Computed values

| crystal | system | method | remark | result |
|---|---|---|---|---|
| Ru cluster with 3 atoms on Cu(111) | lowest form found, unreacted with the surface | RPBE | the same calculation in r2SCAN+rVV10 missed its lab check | energy gain per atom on clustering of isolated adatoms (positive if clustering is favorable) 1.17 eV; E_(N−1) + E$_{1}$ − E$_{N}$ (adsorbed clusters and isolated adatom) 1.85 eV; energy per metal atom referenced to the bulk phase of the metal 2.07 eV; average binding energy per atom of the supported cluster, free-atom reference (positive = bound) 3.91 eV |
| adsorbed tungsten cluster of 4 atoms on the clean Ta-terminated θ-TaN(0001) surface | lowest form found, unreacted with the surface | GGA-PBEsol | the same calculation in r2SCAN+rVV10 missed its lab check | energy gain per atom on clustering of isolated adatoms (positive if clustering is favorable) 0.81 eV; E_(N−1) + E$_{1}$ − E$_{N}$ (adsorbed clusters and isolated adatom) 1.47 eV; energy per metal atom referenced to the bulk phase of the metal 1.16 eV; average binding energy per atom of the supported cluster, free-atom reference (positive = bound) 7.98 eV; energy to split into supported clusters of 2 and 2 atoms 1.23 eV |
| cluster of 6 Mn atoms on a WSe$_{2}$ monolayer | lowest form found, unreacted with the surface | GGA-PBEsol | the same calculation in r2SCAN+rVV10 missed its lab check | energy gain per atom on clustering of isolated adatoms (positive if clustering is favorable) 1.37 eV; E_(N−1) + E$_{1}$ − E$_{N}$ (adsorbed clusters and isolated adatom) 1.59 eV; average binding energy per atom of the supported cluster, free-atom reference (positive = bound) 2.17 eV; energy to split into supported clusters of 4 and 2 atoms 2.73 eV; energy to split into supported clusters of 3 and 3 atoms 2.59 eV |
| cluster of 3 In atoms on a MoS$_{2}$ monolayer | lowest form found, unreacted with the surface | rev-vdW-DF2 | the same calculation in r2SCAN+rVV10 missed its lab check | energy gain per atom on clustering of isolated adatoms (positive if clustering is favorable) 0.25 eV; E_(N−1) + E$_{1}$ − E$_{N}$ (adsorbed clusters and isolated adatom) 0.54 eV; average binding energy per atom of the supported cluster, free-atom reference (positive = bound) 1.54 eV |
| Ta2 cluster adsorbed on graphene | lowest form found, unreacted with the surface | GGA-PBEsol | the same calculation in r2SCAN+rVV10 missed its lab check | energy gain per atom on clustering of isolated adatoms (positive if clustering is favorable) 1.84 eV; E_(N−1) + E$_{1}$ − E$_{N}$ (adsorbed clusters and isolated adatom) 3.67 eV; energy per metal atom referenced to the bulk phase of the metal 4.90 eV; average binding energy per atom of the supported cluster, free-atom reference (positive = bound) 4.03 eV |
| GaN(10$\bar{1}$0)-supported Cu_5 cluster (bare support) | lowest form found, unreacted with the surface | rev-vdW-DF2 | the same calculation in r2SCAN+rVV10 missed its lab check | energy gain per atom on clustering of isolated adatoms (positive if clustering is favorable) 0.64 eV; E_(N−1) + E$_{1}$ − E$_{N}$ (adsorbed clusters and isolated adatom) 0.96 eV; energy per metal atom referenced to the bulk phase of the metal 0.76 eV; average binding energy per atom of the supported cluster, free-atom reference (positive = bound) 2.84 eV; energy to split into supported clusters of 3 and 2 atoms 0.84 eV |
| Zn cluster with 4 atoms on Ru(0001) | lowest form found, unreacted with the surface | GGA-PBEsol | the same calculation in r2SCAN+rVV10 missed its lab check; a larger cell may hold a lower, longer shape | energy gain per atom on clustering of isolated adatoms (positive if clustering is favorable) 0.06 eV; E_(N−1) + E$_{1}$ − E$_{N}$ (adsorbed clusters and isolated adatom) 0.07 eV; energy per metal atom referenced to the bulk phase of the metal -0.45 eV; average binding energy per atom of the supported cluster, free-atom reference (positive = bound) 2.04 eV; energy to split into supported clusters of 2 and 2 atoms 0.22 eV |
| ZrN(100)-supported Al_5 cluster (bare support) | lowest form found, unreacted with the surface | r²SCAN+rVV10 | this method missed its lab check | energy gain per atom on clustering of isolated adatoms (positive if clustering is favorable) 0.18 eV; E_(N−1) + E$_{1}$ − E$_{N}$ (adsorbed clusters and isolated adatom) -0.02 eV; energy per metal atom referenced to the bulk phase of the metal -0.01 eV; average binding energy per atom of the supported cluster, free-atom reference (positive = bound) 3.75 eV; energy to split into supported clusters of 3 and 2 atoms -0.02 eV |
| a 2-atom Ta cluster on monolayer h-BN | lowest form found, unreacted with the surface | r²SCAN+rVV10 | this method missed its lab check | energy gain per atom on clustering of isolated adatoms (positive if clustering is favorable) 2.09 eV; E_(N−1) + E$_{1}$ − E$_{N}$ (adsorbed clusters and isolated adatom) 4.19 eV; energy per metal atom referenced to the bulk phase of the metal 5.41 eV; average binding energy per atom of the supported cluster, free-atom reference (positive = bound) 2.90 eV |
| a 6-atom Sb cluster on bare TiN(111), ending in Ti | lowest form found, unreacted with the surface | GGA-PBEsol | the same calculation in r2SCAN+rVV10 missed its lab check; a larger cell may hold a lower, longer shape; the slab's magnetism may be an artefact | energy gain per atom on clustering of isolated adatoms (positive if clustering is favorable) -0.01 eV; average binding energy per atom of the supported cluster, free-atom reference (positive = bound) 5.03 eV; energy to split into supported clusters of 4 and 2 atoms -0.43 eV; energy to split into supported clusters of 3 and 3 atoms -0.47 eV |
| 2-atom W cluster on bare WC(0001), ending in W | lowest form found, unreacted with the surface | GGA-PBEsol | the same calculation in r2SCAN+rVV10 missed its lab check | energy gain per atom on clustering of isolated adatoms (positive if clustering is favorable) 0.24 eV; E_(N−1) + E$_{1}$ − E$_{N}$ (adsorbed clusters and isolated adatom) 0.49 eV; energy per metal atom referenced to the bulk phase of the metal 1.96 eV; average binding energy per atom of the supported cluster, free-atom reference (positive = bound) 7.18 eV |
| Ni cluster with 2 atoms on Mo(110) | lowest form found, unreacted with the surface | RPBE | the same calculation in r2SCAN+rVV10 missed its lab check | energy gain per atom on clustering of isolated adatoms (positive if clustering is favorable) 0.10 eV; E_(N−1) + E$_{1}$ − E$_{N}$ (adsorbed clusters and isolated adatom) 0.19 eV; energy per metal atom referenced to the bulk phase of the metal -0.06 eV; average binding energy per atom of the supported cluster, free-atom reference (positive = bound) 4.19 eV |
| 2-atom Ir cluster on bare hexagonal La2O3(0001) | lowest form found, including any reaction with the surface | r²SCAN+rVV10 | this method missed its lab check; may include a change of the surface itself; it reacts with the surface, and a lower structure may well be missing | energy gain per atom on clustering of isolated adatoms (positive if clustering is favorable) 1.07 eV; energy per metal atom referenced to the bulk phase of the metal 3.42 eV; average binding energy per atom of the supported cluster, free-atom reference (positive = bound) 4.15 eV |
| a 6-atom Ru cluster on Ta(110) | lowest form found, unreacted with the surface | GGA-PBEsol | the same calculation in r2SCAN+rVV10 missed its lab check | energy gain per atom on clustering of isolated adatoms (positive if clustering is favorable) -0.05 eV; E_(N−1) + E$_{1}$ − E$_{N}$ (adsorbed clusters and isolated adatom) -0.05 eV; energy per metal atom referenced to the bulk phase of the metal 0.09 eV; average binding energy per atom of the supported cluster, free-atom reference (positive = bound) 7.68 eV; energy to split into supported clusters of 4 and 2 atoms 0.08 eV; energy to split into supported clusters of 3 and 3 atoms 0.12 eV |
| supported W cluster of 3 atoms on α-SiO$_{2}$(101) (cristobalite) with 4.9 single SiOH/nm² | lowest form found, unreacted with the surface | rev-vdW-DF2 | the same calculation in r2SCAN+rVV10 missed its lab check; rests on an intact structure that is metastable against reacting with the surface | energy gain per atom on clustering of isolated adatoms (positive if clustering is favorable) 3.51 eV; energy per metal atom referenced to the bulk phase of the metal 4.62 eV; average binding energy per atom of the supported cluster, free-atom reference (positive = bound) 4.11 eV |
| 6-atom Ta cluster on the bare, p(2×2)-reconstructed Si(100) surface with buckled dimers | lowest form found, unreacted with the surface | rev-vdW-DF2 | the same calculation in r2SCAN+rVV10 missed its lab check; may include a change of the surface itself; an atom lies within the surface; a larger cell may hold a lower, longer shape; rests on an intact structure that is metastable against reacting with the surface; the flat form isn't level | energy gain per atom on clustering of isolated adatoms (positive if clustering is favorable) 0.62 eV; E_(N−1) + E$_{1}$ − E$_{N}$ (adsorbed clusters and isolated adatom) 1.45 eV |
| Rh cluster with 6 atoms on W(110) | lowest form found, unreacted with the surface | RPBE | the same calculation in r2SCAN+rVV10 missed its lab check | energy gain per atom on clustering of isolated adatoms (positive if clustering is favorable) 0.10 eV; E_(N−1) + E$_{1}$ − E$_{N}$ (adsorbed clusters and isolated adatom) 0.09 eV; energy per metal atom referenced to the bulk phase of the metal -0.87 eV; average binding energy per atom of the supported cluster, free-atom reference (positive = bound) 5.86 eV; energy to split into supported clusters of 4 and 2 atoms 0.30 eV; energy to split into supported clusters of 3 and 3 atoms 0.36 eV |
| InP(110)-supported Ir_2 cluster (bare support) | lowest form found, including any reaction with the surface | r²SCAN+rVV10 | this method missed its lab check; an atom lies within the surface; it reacts with the surface, and a lower structure may well be missing | energy gain per atom on clustering of isolated adatoms (positive if clustering is favorable) 1.56 eV; energy per metal atom referenced to the bulk phase of the metal 0.83 eV; average binding energy per atom of the supported cluster, free-atom reference (positive = bound) 6.75 eV |
| a 4-atom Co cluster on bare monoclinic HfO2(-111) | lowest form found, unreacted with the surface | rev-vdW-DF2 | the same calculation in r2SCAN+rVV10 missed its lab check; rests on an intact structure that is metastable against reacting with the surface | energy gain per atom on clustering of isolated adatoms (positive if clustering is favorable) 1.48 eV; E_(N−1) + E$_{1}$ − E$_{N}$ (adsorbed clusters and isolated adatom) 1.98 eV |
| Ru cluster with 6 atoms on Ir(111) | lowest form found, unreacted with the surface | r²SCAN+rVV10 | this method missed its lab check; the program warned about an electronic state | energy gain per atom on clustering of isolated adatoms (positive if clustering is favorable) 0.67 eV; E_(N−1) + E$_{1}$ − E$_{N}$ (adsorbed clusters and isolated adatom) 1.09 eV; energy per metal atom referenced to the bulk phase of the metal 1.05 eV; average binding energy per atom of the supported cluster, free-atom reference (positive = bound) 5.62 eV; energy to split into supported clusters of 4 and 2 atoms 1.68 eV; energy to split into supported clusters of 3 and 3 atoms 1.47 eV |
| Rh cluster of 5 atoms on β-Si$_{3}$N$_{4}$(10$\bar{1}$0) carrying 4.5 NH$_{2}$/nm² and 4.5 NH/nm² | lowest form found, unreacted with the surface | rev-vdW-DF2 | the same calculation in r2SCAN+rVV10 missed its lab check; an atom lies within the surface; may include a change of the surface itself | energy gain per atom on clustering of isolated adatoms (positive if clustering is favorable) 1.52 eV; E_(N−1) + E$_{1}$ − E$_{N}$ (adsorbed clusters and isolated adatom) 2.03 eV |
| 2-atom Pt cluster on bare NiSi(010), in the setting Pnma, whose b is the shortest axis | lowest form found, including any reaction with the surface | RPBE | the same calculation in r2SCAN+rVV10 missed its lab check; may include a change of the surface itself; it reacts with the surface, and a lower structure may well be missing; the thin slab distorts; the surface is metastable, as it has a lower form | energy gain per atom on clustering of isolated adatoms (positive if clustering is favorable) 0.05 eV; energy per metal atom referenced to the bulk phase of the metal -1.07 eV; average binding energy per atom of the supported cluster, free-atom reference (positive = bound) 5.90 eV |
| a 2-atom Ag cluster on bare TaC(100) | lowest form found, unreacted with the surface | GGA-PBEsol | the same calculation in r2SCAN+rVV10 missed its lab check | energy gain per atom on clustering of isolated adatoms (positive if clustering is favorable) 0.27 eV; E_(N−1) + E$_{1}$ − E$_{N}$ (adsorbed clusters and isolated adatom) 0.54 eV; energy per metal atom referenced to the bulk phase of the metal 1.00 eV; average binding energy per atom of the supported cluster, free-atom reference (positive = bound) 2.09 eV |
| Ti_2/W$_{2}$N(001), tetragonal β-Mo$_{2}$N prototype, unterminated | lowest form found, unreacted with the surface | r²SCAN+rVV10 | this method missed its lab check; rests on an intact structure that is metastable against reacting with the surface; the slab's magnetism may be an artefact; the surface is metastable, as it has a lower form | energy gain per atom on clustering of isolated adatoms (positive if clustering is favorable) 0.08 eV; E_(N−1) + E$_{1}$ − E$_{N}$ (adsorbed clusters and isolated adatom) 0.17 eV; energy per metal atom referenced to the bulk phase of the metal 0.05 eV; average binding energy per atom of the supported cluster, free-atom reference (positive = bound) 4.83 eV |